K2PtCl6-type Rb$_2$ZrCl$_6$
functional: r2SCAN+rVV10
total magnetic moment per atom: 0.00 μ_B/atom